Within r2SCAN0, GaInS₂ (Pmn2₁) (-1.6% uniaxial strain along [010]) is found to have a calculated smallest direct gap of 3.790 eV.